DFT results

| crystal | symmetry | case | theory | remark | result |
|---|---|---|---|---|---|
| HfTaC | No. 156 | - | r²SCAN | - | E$_{form}$ -0.68 eV atom⁻¹ |
| (ClF$_2$)(PF$_6$) | No. 2 | (010) surface plane | r2SCAN+rVV10 | - | surface energy σ 0.16 J m⁻² |
| Co$_4$Pt | No. 87 | - | r²SCAN | - | E$_{form}$ -0.04 eV atom⁻¹ |
| IrTe$_3$ | No. 29 | (100) surface plane | r2SCAN+rVV10 | - | surface energy σ 0.71 J m⁻² |
| SrC$_2$N$_4$H$_2$ | No. 15 | - | r2SCANh | - | magnetic moment 0.00 μB per atom |
| RbPbNb$_3$MoO$_{12}$ | No. 160 | (11-20) surface plane | r²SCAN | - | ionization potential (IP) 6.91 eV |
| LiGaGe$_2$As$_4$ | No. 121 | - | r²SCAN | - | shear modulus μ 33 GPa; elastic modulus 83 GPa |
| AgAu4I4Cl | I212121 | - | HSEsol | without LO-TO splitting | ω$_{max}$(Γ) 314 cm^-1 |
| PO$_2$ | No. 160 | - | GW (G0W0@r2SCAN) | - | calculated bandgap energy 8.59 eV |
| Cs$_2$NaCu$_5$Se$_6$ | No. 115 | - | r²SCAN | - | bulk modulus B$_0$ 49 GPa |
| La$_2$Be$_3$SiB$_4$O$_{14}$ | No. 1 | - | r²SCAN | - | shear modulus μ 102 GPa; elastic modulus 250 GPa |
| Ga4(O2)F10 | C2/m | - | r2SCAN+rVV10 | - | ρ$_{calc}$ 4.50 g/cc; signed distance to the hull of all other phases (positive above) 158 meV atom⁻¹; E$_{coh}$ 4.19 eV atom⁻¹ |
| Li$_2$HgSiSe$_4$ | No. 121 | - | HSE | - | calculated min. direct gap 2.30 eV |
| CrTiTaO$_6$ | No. 102 | gap: HSE06, wavelength: 193, thickness: 500 | r2SCAN with independent particles and HSE06's gap, at long wavelengths | - | n(0) (IPA) 2.27; long-wavelength birefringence in the independent-particle approximation 0.134 |
| FeZrTe | F-43m | - | r2SCAN+rVV10 | - | cell volume per atom 18.4 Å^3/atom |
| AlVO$_4$ | No. 12 | - | a fit to the RPA's screening (on r2SCAN's bands) | - | screening parameter μ 1.39 Å⁻¹ |